Calculated properties

formula & symmetry & functional & remark & E$_{f}$ [eV atom⁻¹] \\
\hline
TiTaWRu$_{3}$ & P3m1 & HSE & - & -0.34 \\
MgZnS2 & I41/amd & DFT-LDA & doubtful: it includes the strain energy of another functional's geometry & -1.16 \\